Simulation summary

## Ga3Co13 in #38
r²SCAN, for the best-conducting or the mean polarisation results
lowest plasmon excitation energy (polarization-averaged or polarized along the best-conducting direction): 16.95 eV